First-principles data

* Br4InK3 [I4/mmm]: DFT (r2SCAN) hole mass (harmonic mean over directions) 0.428 m_e, shear modulus (Hill average) 7.69 GPa, Young's modulus (Hill average) 20.03 GPa, elastic constant C11 39.67 GPa, elastic constant C12 5.42 GPa, elastic constant C13 5.61 GPa
* AsBa2H [P4/nmm]: DFT-PBEsol hole mass (harmonic mean over directions) 0.336 m_e
* sulfur (S) [C222_1]: rev-vdW-DF2 hole mass (harmonic mean over directions) 1.021 m_e
* KNaCa2Br6 [R3]: mTASK (remark: doubtful) hole mass (harmonic mean over directions) 2.482 m_e
* K2PdS2 [Pbam]: EV93 hole mass (harmonic mean over directions) 1.508 m_e
* Ca2Pb4TeSe3S2 [Pmm2]: DFT-PBEsol hole mass (harmonic mean over directions) 0.135 m_e, median energy of the optical transitions 3.096 eV, energy of mixing from Ca2Pb4Te3Se3 and Ca2Pb4Se3S3 in the Pmmm structure -0.391 meV/atom
* Al2Se5 [C2/m], sheet, 2 layers: TASK hole mass (harmonic mean over directions) 0.875 m_e
* As3Ba2In2PSr [Cm]: DFT (r2SCAN) hole mass (harmonic mean over directions) 0.567 m_e, energy of mixing from Ba2SrIn2As4 and Ba2SrIn2P4 in the C2/m structure 5.781 meV/atom
* ClF5Pb2 [I4mm]: hybrid DFT (HSE06) hole mass (harmonic mean over directions) 0.765 m_e
* K2PbSeTe [P2_1/m]: DFT-PBEsol hole mass (harmonic mean over directions) 0.615 m_e
* Cd2Cs2SnTe4 [C2/m]: DFT-PBEsol hole mass (harmonic mean over directions) 0.784 m_e, shear modulus (Hill average) 12.24 GPa, Young's modulus (Hill average) 30.81 GPa, Poisson's ratio (Hill average) 0.259, longitudinal speed of sound in a polycrystal 2.589 km/s
* HgO8Sr4Zn3 [R-3m]: DFT (LDA) hole mass (harmonic mean over directions) 1.269 m_e
* Cl5Cs2Tl [I4mm]: r2SCAN+SOC hole mass (harmonic mean over directions) 2.418 m_e
* SrCaU2O8 [P2/m]: hybrid DFT (HSE06) (remark: doubtful) hole mass (harmonic mean over directions) 2.990 m_e
* Ag2GeMgS4 [I-4]: vdW-DF3-opt2 (remark: doubtful) hole mass (harmonic mean over directions) 0.671 m_e
* ordered Al0.5In1.5O3 [Cm]: DFT-PBEsol hole mass (harmonic mean over directions) 1.547 m_e, energy of mixing from In2O3 and Al2O3 in the C2/m structure 79.00 meV/atom
* AuBr4CuI2Rb2 [Fmmm]: DFT (LDA) hole mass (harmonic mean over directions) 0.377 m_e
* Sb2SiTe4 [R-3m]: r2SCAN+rVV10 (remark: doubtful: the gap is so narrow that the bands may be inverted) hole mass (harmonic mean over directions) 0.053 m_e
* Cu2Se2SiTe2Zn [P1]: DFT (r2SCAN) hole mass (harmonic mean over directions) 0.286 m_e, energy of mixing from Cu2ZnSiTe4 and Cu2ZnSiSe4 in the P1 structure 14.79 meV/atom
* HfPtSe6Sn [R3], ultrathin sheet, 3-layer stack: r2SCAN+D3(BJ) hole mass (harmonic mean over directions) 0.466 m_e
* AlCdCuHgS4 [I-4]: DFT-PBEsol hole mass (harmonic mean over directions) 0.320 m_e, shear modulus (Hill average) 24.37 GPa, Young's modulus (Hill average) 65.84 GPa, elastic constant C11 94.38 GPa, elastic constant C12 64.02 GPa, elastic constant C13 63.87 GPa
* Sn3S5Se [P31m], sheet, 1 layer: rVV10 hole mass (harmonic mean over directions) 0.504 m_e
* ordered MoS1.5Te0.5 [C2/m]: HLE17 hole mass (harmonic mean over directions) 1.287 m_e
* BaMo2O6 [C2/m]: OFR2 (remark: doubtful) hole mass (harmonic mean over directions) 2.044 m_e